Calculated properties

Q: What does LAK give for BaPbAs in P21/m?
A: The density of states within about 0.2 eV of the Fermi level is 0.556 states/eV per atom.

Q: What does DFT (LDA) give for cubic TaAs in Fm-3m?
A: The density of states within about 0.2 eV of the Fermi level is 0.786 states/eV per atom and the mean Fermi velocity is 6.090 10⁵ m/s.

Q: What does AM05 give for ZrPd2Sb in P63/mmc (on the lattice of ZrNi2Sb)?
A: The density of states within about 0.2 eV of the Fermi level is 0.536 states/eV per atom.

Task: estimate the SOGGA11 result for Nb3Ir2 in P4/mmm (on the lattice of V3Ir2) (remark: doubtful).
Answer: density of states within about 0.2 eV of the Fermi level 0.802 states/eV per atom

Q: What does optB86b-vdW give for Y3RuPb3Ge2 in P-62m (on the lattice of Y3RuGa3Ge2) (remark: doubtful)?
A: The density of states within about 0.2 eV of the Fermi level is 0.445 states/eV per atom.

Q: What does DFT-HSE06 give for hexagonal Zr₂SiC in P6₃/mmc?
A: The density of states within about 0.2 eV of the Fermi level is 0.274 states/eV per atom.

Q: What does DFT (LDA) give for cubic Ta₆PtAl in Pm-3?
A: The density of states within about 0.2 eV of the Fermi level is 1.276 states/eV per atom.

Task: estimate the DFT-PBEsol result for cubic CoFe₇ in Fm-3m (using the CoCu₇ cell parameters) (remark: doubtful).
Answer: density of states within about 0.2 eV of the Fermi level 1.838 states/eV per atom, spin polarisation near the Fermi level 27.04 % and largest spin moment on one atom 1.658 μB